DFT results

Crystal & Space group & Functional & Calculated energy band gap [eV] \\
\hline
TiSn$_{2}$S$_{3}$Se$_{3}$ & Cm & r2SCAN+rVV10 & 0.28 \\